Simulation summary

formula & symmetry & case & method & result \\
\hline
Ni$_5$CuGa$_4$ & P4/mmm & - & SOGGA & D(E) averaged from about 0.2 eV below to about 0.2 eV above E$_F$ 0.469 states/eV per atom \\
Ag3HfF7 & Cm & -1.2% uniaxial strain along [100] & DFT-LDA & theoretical smallest direct gap 1.445 eV \\